Computed values

Cr3Si-type Mo3Si, neutral Mo_Si center, Si-rich case, periodic cell with 32 atoms
functional: PET-OMAD-S (machine-learned potential)
formation energy: 2.62 eV